DFT results

Compound	Space group	Functional	Surface energy σ [J/m²]
rhombohedral DyOF(0001) surface	-	DFT-r2SCAN	0.54
tetragonal Fe2GaB2(116) surface	I41/amd	DFT-r2SCAN	2.03